DFT results

When the gas-phase ion-pair formation e⁻ + AlCl2(SMe) → AlCl2⁻ + SMe⁺ (rearranged) + e⁻ is calculated with PBE0-D3(BJ)//ωB97X-D3(BJ) (remark: not checked against measurements), the thermodynamic threshold energy at 0 K is 9.43 eV.